DFT results

Compound	System	Method	Remark	E<sub>vac</sub> − E<sub>CBM</sub> [eV]
InSbSeTe<sub>2</sub>	nanosheet	PBEsol	doubtful	4.42
MnBi<sub>2</sub>S<sub>4</sub>	nanosheet	r2SCAN	-	4.48
CdF<sub>2</sub> (cadmium fluoride)	nanosheet	PBE	-	4.94
WMoSe4	sheet	PBE	-	3.75
As<sub>2</sub>S<sub>3</sub> (arsenic trisulfide)	nanosheet	LDA	-	4.53
SnZnSe<sub>2</sub>	nanosheet, on the lattice of SnZnS2	r2SCAN	doubtful	3.80
BiInSe<sub>2</sub>Te	nanosheet, +0.5% biaxial strain in its plane	PBE0@PBE	doubtful	4.32
InS (indium monosulfide)	nanosheet	PW91	-	3.75
PbO	sheet, +3% uniaxial strain in its plane, at right angles to a shortest lattice vector	rSCAN	-	1.91
Sb2Te3	sheet	HSE03	-	4.16
PdS<sub>2</sub> (palladium disulfide)	nanosheet	r2SCAN	-	4.35
Bi<sub>3</sub>SbTe<sub>6</sub>	nanosheet, +3% biaxial strain in its plane	PBE+D3	-	4.74
Bi2Te2Se	sheet, +3% biaxial strain in its plane	PBE	doubtful	5.26
In4SSe5	sheet	PBEsol	-	5.77
ordered W<sub>0.5</sub>Mo<sub>0.5</sub>O<sub>3</sub>	nanosheet, -0.75% biaxial strain in its plane	PBEsol+U	doubtful	7.45
Bi<sub>2</sub>Al<sub>2</sub>As<sub>3</sub>I<sub>3</sub>	nanosheet, on the lattice of Bi2Al2As3Br3	r2SCAN	doubtful	3.88
HgSnCl<sub>4</sub>	nanosheet	r2SCAN	-	4.97
SnSSe	nanosheet, +1.6% biaxial strain in its plane	HSE06	doubtful	5.19
MgSnS<sub>2</sub>	nanosheet, +1% uniaxial strain along a shortest lattice vector	r2SCAN	doubtful	4.42
SnCdSe<sub>2</sub>	nanosheet	LDA	doubtful	4.18
WSe<sub>2</sub> (tungsten diselenide)	nanosheet	PBE	-	3.52
Pt3S3Te2Se	sheet, +2% biaxial strain in its plane	LDA	doubtful	4.18
ScGe2SbS5	sheet	r2SCAN	doubtful	5.57
ScBiSb<sub>2</sub>Te<sub>6</sub>	nanosheet, +0.5% biaxial strain in its plane	r2SCAN	doubtful	3.97
WTe<sub>2</sub> (tungsten ditelluride)	nanosheet, -1.5% biaxial strain in its plane	HSE06@PBE	doubtful: the step to a band edge, which was taken from another method's bands, may not hold here	3.12
HfZrTiSe<sub>6</sub>	nanosheet, +0.75% biaxial strain in its plane	RPBE	-	5.18
MoS<sub>2</sub> (molybdenum disulfide)	nanosheet	PBEsol	-	4.16
GaTe (gallium telluride)	nanosheet, on the lattice of GaSe	PBEsol	-	3.66
LiO<sub>4</sub>Cl	nanosheet	LDA	-	1.98
BiSbSe<sub>3</sub>	nanosheet	PBE	-	5.10
In<sub>3</sub>GaSe<sub>3</sub>S	nanosheet, +0.75% biaxial strain in its plane	r2SCAN	-	4.39
PbSe (lead selenide)	nanosheet	HSE06@PBE	-	3.00